DFT results

Ga3AlBAs5 (space group No. 160) was studied in r²SCANh, where its V/N equals 20.9 Å³ per atom.

Within PBEsol, Hf2MnCo3 (space group No. 166) (biaxial ε_∥ = -0.5%, (0001) plane) is found to have a V/N of 13.1 Å³ per atom.

ZrTaRu2 (space group No. 123) (+1.2% axial strain in the [100] direction) was studied in PBEsol, where its calculated energy band gap equals 0.00 eV.

rock-salt NbC (space group Fm-3m) was studied in OFR2, where its N(E) within ~0.2 eV of E_F equals 0.368 states/eV per atom and its average band velocity magnitude at E_F equals 8.032 10⁵ m/s.